Calculated properties

[r2SCAN-D4//ωB97X-D3(BJ)] gas-phase dissociative ionization e⁻ + InMe2(OH) → InMe(OH) + CH3⁺ + 2 e⁻ (remark: not checked against measurements): thermochemical threshold Eth(0 K) = 12.48 eV
[PBE0-D3(BJ)//ωB97X-D3(BJ)] gas-phase dissociative ionization e⁻ + Ti(iPr)(OMe)3 → Ti(iPr)(OMe)2 + OCH3⁺ (rearranged) + 2 e⁻ (remark: not checked against measurements): thermochemical threshold Eth(0 K) = 11.64 eV
[PBE0-D3(BJ)//ωB97X-D3(BJ)] the gas-phase dissociative electron attachment e⁻ + B(NMe3) → B⁻ + NMe3 (remark: not checked against measurements): thermochemical threshold Eth(0 K) = 0.62 eV
[r2SCAN-D4//ωB97X-D3(BJ)] gas-phase ion-pair formation e⁻ + Fe(CO)4(CNMe) → Fe(CO)4⁺ + CNMe⁻ (as loosely held pieces) + e⁻, CNMe: methyl isocyanide (remark: not checked against measurements; the double hybrid and the other functionals disagree; a ground state's spin is unsure): thermochemical threshold Eth(0 K) = 9.90 eV
[CCSD(T)//ωB97X-D3(BJ)] gas-phase ion-pair formation e⁻ + AlMe(OEt) → AlMe⁺ + OEt⁻ + e⁻ (remark: not checked against measurements): thermochemical threshold Eth(0 K) = 9.56 eV
[CCSD(T)//ωB97X-D3(BJ)] H atom elimination from SiH2FI upon gas-phase electron capture to leave the SiHFI⁻ anion (remark: not checked against measurements): thermochemical threshold Eth(0 K) = 1.52 eV
[ωB97M-V//ωB97X-D3(BJ)] the gas-phase dissociative ionization e⁻ + RuOI2 → RuI2 + O⁺ + 2 e⁻ (remark: not checked against measurements; a ground state's spin is unsure): thermochemical threshold Eth(0 K) = 17.97 eV
[PBE0-D3(BJ)//ωB97X-D3(BJ)] the gas-phase ion-pair formation e⁻ + Si(OH)(OEt) → Si(OEt)⁺ + OH⁻ + e⁻ (remark: not checked against measurements): thermochemical threshold Eth(0 K) = 9.78 eV